We ran DFT-PBEsol on the ytterbium iron germanide YbFeGe [C2/m, no. 12] and found that its total magnetic moment per atom is 0.39 μB per atom.
We ran DFT-PBEsol on the (010) facet of platinum nickel germanide Pt5NiGe4 [Amm2, no. 38] (slab thickness = 6.9 Å) and found that its surface formation energy is 1.30 J/m².
When the P_In× defect (next to 4 P) in In2Al4P5Sb [P3m1, no. 156] (calculated in a cell of 36 atoms) is calculated with DFT (LDA), the calculated E_gap (HOMO-LUMO) is 0.028 eV.
We ran DFT-PBEsol on the scandium platinum silicide ScPt2Si2 [P4/nmm, no. 129] and found that its density of states within about 0.4 eV of the Fermi energy is 0.431 states/eV per atom.
We ran WC on the Ga_Al defect in Zr-Rh-Cu-Al compound Zr3RhCu2Al3 [P-62m, no. 189] (Ga doping level: 16.7%) and found that its density of states within about 0.4 eV of the Fermi energy is 0.764 states/eV per atom.
We ran DFT-PBEsol on the zinc vanadium oxide ZnVO3 [Cmcm, no. 63] and found that its Hill-averaged shear modulus GH is 28.03 GPa, its VRH Young's modulus is 78.48 GPa, its frequency of the highest optical mode at Γ in the computed cell is 980.4 cm^-1, its largest atomic spin magnetic moment is 0.994 Bohr magnetons, its ν_VRH is 0.400 and its longitudinal sound speed in the polycrystalline material is 6.542 km s⁻¹.
When a thin (100)-oriented layer of lithium copper oxide Li5CuO4 (slab thickness of about 10 Å, surface indexed in the ordered cell) is calculated with PBEsol+DMFT, the largest screened d-shell local moment in the paramagnetic phase is 0.024 Bohr magnetons and the maximum equal-time d-shell moment is 0.808 Bohr magnetons.
We ran DFT-HSE06 on the scandium bismuth selenide ScBiSe3 [P21/m, no. 11] and found that its calculated band-gap energy is 1.58 eV.
When a freestanding sheet of nickel bismuth fluoride NiBi2F8 is calculated with BEEF-vdW, the IP is 7.68 eV.
When Hf2ZrTiPd4Ge8 [I4mm] is calculated with SevenNet-0 (machine-learned potential), the atomic volume is 17.2 Å³ per atom.
When the Ga_Al defect (site 1 of 2) in Nb-Mo-Al compound Nb12MoAl3 [Pmmm, no. 47] (substituted fraction x = 1/6) is calculated with DFT-HSE06, the substitution energy E_sub is -0.08 eV.
We ran DFT-r2SCAN on the Co_Ni defect in rhodium nickel silicide RhNiSi2 [P4mm, no. 99] (Co doping level: 25%) and found that its density of states within about 0.4 eV of the Fermi energy is 0.500 states/eV per atom.
When SnAt2 [P63mc, no. 186] is calculated with r2SCAN+rVV10, the calculated band-gap energy is 1.25 eV.
When Ti substituting for Zr in β-ZrSi [Cmcm] (1 in 12) is calculated with DFT-PBEsol, the substitution energy E_sub is 0.59 eV.
We ran optB88-vdW on the (110) surface of Ti3Mo [Imma] (9.0 Å film) and found that its density of states within about 0.2 eV of the Fermi energy is 1.478 states/eV per atom.
When Sn2GeS2Se4 [C2/m] is calculated with RS-DDH, the calculated widest band gap in the vicinity of the Fermi level is 1.009 eV and the calculated E_gap (HOMO-LUMO) is 1.009 eV.